DFT results

PBEsol predicts that monoclinic Hf$_8$MoV in P2/m (superlattice period 1 + 1) has a magnetic moment per atom of 0.15 Bohr magnetons per atom.
PET-OMat-S (machine-learned potential) predicts that rhombohedral Ge$_2$Nb$_2$Ru$_3$ in R3m has an E$_{form}$ of -0.34 eV atom⁻¹.